DFT results

We ran DD-RSH-CAM with spin-orbit coupling on AlNb3O6 (P6322) and found that its calculated DD-RSH-CAM E_g(min. direct) − E_g(fundamental) is 0.25 eV.